crystal  symmetry  method  enthalpy of mixing ΔH_mix from the P3m1 end members TiV3C2P2 and TiV3C2As2 [meV atom⁻¹]
Ti2V6C4As3P  No. 8  r²SCAN  5.676